Calculated properties

* O vacancy near the interface of HfO2/SiO2 on Si(001) (model 2), 0.5 Å into the Si from interface 1, the upper (001) face of Si against SiO2, total charge 0, reaction: Si-Si + H2O → Si-OH + H-Si: r2SCAN (remark: one path at one site in one model; not checked against measurements) forward barrier 1.41 eV, reverse barrier 1.68 eV, reaction energy (final less initial state) -0.27 eV
* C dangling bond back-bonded to three Si atoms near the interface of SiO₂ on the polar (0001) and (000-1) faces of 4H-SiC, 0.8 Å into the 4H-SiC from interface 2, the C face, (000-1), of 4H-SiC against SiO2, total charge -1, reaction: C-H → bare C + H in a nearby bond: HSE06 (remark: one path at one site in one model; the bonds that change differ from those named; this method missed its lab check) forward barrier 2.93 eV, reverse barrier 2.22 eV, reaction energy (final less initial state) 0.71 eV
* SiO₂ on a Si(001) substrate (model #3), Si dangling bond (backed by three Si, a centre of the Pb family) near the interface, 0.9 Å into the Si from interface 1, total charge 0, reaction: Si-H + HF → Si-F + H2: HISS (remark: one path at one site in one model; not checked against measurements) forward barrier 1.77 eV
* Si₀.₇₅Ge₀.₂₅(110)/SiO₂ interface with Si₀.₇₅Ge₀.₂₅ pseudomorphically strained to Si, Si dangling bond (backed by three Si, a centre of the Pb family) near the interface, 0.9 Å into the Si0.75Ge0.25 from interface 1, total charge 0, reaction: Si-H + H′2 → Si-H′ + HH′: RPBE (remark: one path at one site in one model; the same calculation in HSE06 missed its lab check) forward barrier 2.54 eV, reverse barrier 2.49 eV, reaction energy (final less initial state) 0.04 eV
* interfacial Ge dangling bond (Si₂Ge back-bonds) at SiO₂ on unstrained Si₀.₅Ge₀.₅(001), 0.5 Å into the Si0.5Ge0.5 from interface 2, total charge -1, reaction: Ge-H + H in a bond of the channel → bare Ge + H2: HSE06 (remark: one path at one site in one model; the bonds that change differ from those named; may include a change elsewhere in the stack; this method missed its lab check) forward barrier 1.05 eV, reverse barrier 1.48 eV, reaction energy (final less initial state) -0.43 eV